Compound, Space group, System, measured, Theory, Remark, Result
tetragonal Y6Cu2ZnAg3, I4mm, -, -, r²SCAN, -, bulk modulus 71 GPa
Cu2HgSnS2Te2, C2, -, -, r²SCAN, -, volume 25.5 Å³ per atom
monoclinic C9H3Br2NO2S, C2/c, -, -, rVV10, -, shear modulus (Hill average) 5.48 GPa; Young's modulus (Hill average) 14.51 GPa; Poisson's ratio (Hill average) 0.324
tetragonal Mo2Al3, I4/mmm, at 6 GPa, -, r²SCAN, -, reflectance at 589 nm 53.59 %; refractive index at 589 nm 3.520; extinction coefficient at 589 nm 3.148; refractive index at 193 nm 2.253; extinction coefficient at 193 nm 2.708
hexagonal Hf4AuC2As, P-6m2, -, -, PET-OMat-S (machine-learned potential), -, volume 16.2 Å³ per atom
KBaBi, P-62m, -, -, AM05, without LO-TO splitting, top optical phonon 151 cm⁻¹
tetragonal ordered Hf2.5Zr0.5Rh2, P4/mmm, -, -, PET-OMat-S (machine-learned potential), -, bulk modulus 149 GPa
rhombohedral Cs4CdIn2Cl12, R-3m, on the lattice of Cs4CdBi2Cl12, -, r²SCAN, -, mean electron mass 0.39 electron masses
tetragonal Ga3AsBi2, P4/mmm, on the lattice of Ga3PBi2, -, r²SCAN, -, density of states within about 0.2 eV of the Fermi level 0.435 states/eV per atom
tetragonal Mg2TiNbIr2Zn2, P-4m2, -, -, rev-vdW-DF2, -, energy of formation -0.40 eV per atom
AlGa3S4I4, Cm, -, -, evGW@r²SCAN, -, computed band gap 3.49 eV
Mo4Cu3Ni3, P3m1, -, -, optPBE-vdW, doubtful: it includes the strain energy of another functional's geometry, energy of formation 0.22 eV per atom
hexagonal NbMoCo6, P-6m2, -, -, GGA-PBEsol, -, energy of formation -0.17 eV per atom
rhombohedral RbAmO2F2, R-3m, +1.5% biaxial strain in the (11-20) plane, -, HSE12s, -, largest spin moment on one atom 3.595 μB
orthorhombic YScInN3, Imm2, -1.5% uniaxial strain along [001], -, GGA-PBEsol, -, volume 12.6 Å³ per atom
cubic ZrNb3N4, Pm-3m, -, -, LDA (VWN), -, density of states within about 0.2 eV of the Fermi level 0.483 states/eV per atom
monoclinic Co2Nb3Ge4, C2/m, on the lattice of Co2Hf3Ge4, -, r²SCAN, -, density of states within about 0.2 eV of the Fermi level 0.518 states/eV per atom; spin polarisation near the Fermi level 0.58 %; largest spin moment on one atom 0.870 μB
monoclinic Au8Zn2Mg, C2/m, -, -, PET-MAD-S 1.6 (machine-learned potential), -, bulk modulus 107 GPa
hexagonal BaBi, P63/mmc, -, -, MACE-MPA-0 (machine-learned potential), -, bulk modulus 25 GPa
L10 FePd, P4/mmm, -, -, MEAM (force field), -, energy relative to the CsCl type structure -245.5 meV/atom
GdNi2P2, I4/mmm, -, -, SevenNet-l3i5 (machine-learned potential), -, volume 14.3 Å³ per atom
tetragonal ordered Mg2Zr0.5Ti0.5FeRh4, I4/mmm, -, -, r²SCAN, -, net moment 0.54 μB per atom
orthorhombic Fe4PtPdNi2, Cmmm, at 10 GPa, -, PET-OMat-S (machine-learned potential), -, volume 11.3 Å³ per atom
InPO4, P6222, -, InPO4 (Cmcm): density 4.9 g/cm³, HSE, -, density 3.205 g/cm³; mean distance to the nearest neighbour 1.602 Å; lattice constant a 5.505 Å; lattice constant c 12.43 Å; mean distance from the In site to its 4 nearest neighbours 2.002 Å
MgCdZn4Se6, Cm, -, -, HSE, -, computed smallest direct gap 2.392 eV
triclinic Nb3VO10, P1, -, -, r²SCAN, -, volume 11.6 Å³ per atom
rhombohedral SrCu, R-3m, -, -, PBEsol+D3(BJ), -, density of states within about 0.2 eV of the Fermi level 0.565 states/eV per atom; mean Fermi velocity 4.933 10⁵ m/s
BaPbI, R-3m, -, -, HSE06+D3(BJ), -, energy of formation -1.41 eV per atom
cubic cesium lead chloride, -, -, -, AM05, -, computed band gap 1.99 eV
MgInAlTe4, I-4, -, -, GGA-PBEsol, without LO-TO splitting, top optical phonon 323 cm⁻¹
cubic La2CdS4, Fd-3m, -, -, SevenNet-0 (machine-learned potential), without LO-TO splitting, top optical phonon 285 cm⁻¹
tetragonal CrAl3, I4/mmm, -1% uniaxial strain along [001], -, LDA, not the ground state, net moment 0.43 μB per atom